Calculated properties

tin(IV) fluoride (I4̄3m)
functional: HSE06+D3
remark: doubtful: two programs disagree under rev-vdW-DF2
calculated min. direct gap: 5.138 eV